DFT-r2SCAN gives the (001) surface of EuTiN2 (Pmmn) a r²SCAN barrier height ΔE‡ for dissociating adsorbed H₂ of 0.12 eV, a r2SCAN E_act for surface dissociation of H₂ (gas-phase initial state) of 0.02 eV, a DFT-r2SCAN energy of side-by-side H₂ dissociation products of -0.36 eV, a transition-state (TS) energy for H₂ splitting at the r2SCAN level of 0.02 eV and a molecular H₂ adsorption energy (DFT, r2SCAN) of -0.10 eV.
DFT-r2SCAN predicts that the (100) surface of Tc2P3 (C2/m) has a r²SCAN barrier height ΔE‡ for dissociating adsorbed H₂ of 0.46 eV, a r2SCAN E_act for surface dissociation of H₂ (gas-phase initial state) of 0.23 eV, a DFT-r2SCAN energy of side-by-side H₂ dissociation products of -0.80 eV, a transition-state (TS) energy for H₂ splitting at the r2SCAN level of 0.23 eV and a molecular H₂ adsorption energy (DFT, r2SCAN) of -0.24 eV.